DFT results

rhombohedral titanium tantalum nitride TiTaN2 (R-3m) was studied in LDA, where its electronic density of states near the Fermi level (within about 0.2 eV) equals 0.432 states/eV per atom and its avg. Fermi velocity vF equals 7.924 10⁵ m/s.
orthorhombic niobium tantalum silicide Nb3TaSi8 (C222) was studied in PET-OMat-S (machine-learned potential), where its ΔHf equals -0.53 eV/atom.
Within HSE06@PBE, orthorhombic BiSbTe3 (Pmc2_1) (-0.8% (001) biaxial strain) is found to have a calculated band gap Eg of 0.61 eV.
rhombohedral lanthanum iron oxide LaFeO3 (R-3c) was studied in PBE (remark: doubtful: it includes the strain energy of another functional's geometry), where its relative energy vs. the Pm-3m polymorph equals -18.20 meV/atom.
Within rev-vdW-DF2, monoclinic TiGeO4 (P2_1/c) (under uniaxial strain of -3% in the [100] direction) is found to have a strain energy per atom of 5.756 meV/atom and an axial stress under uniaxial loading (tensile positive) of -6.071 GPa.
orthorhombic SnGeSi2O8 (Immm) (under 9 GPa pressure) was studied in HSE06@PBE, where its calculated lowest direct band-gap energy E_dir equals 4.879 eV.
trigonal NbW2CN2 (P3m1) was studied in WC, where its electronic density of states near the Fermi level (within about 0.2 eV) equals 0.311 states/eV per atom.
Within PET-MAD-S 1.6+D3(BJ) (machine-learned potential), rhombohedral potassium cadmium arsenide K4CdAs2 (R-3m) (remark: without LO-TO splitting) is found to have a highest optical phonon frequency at Γ of 262 1/cm.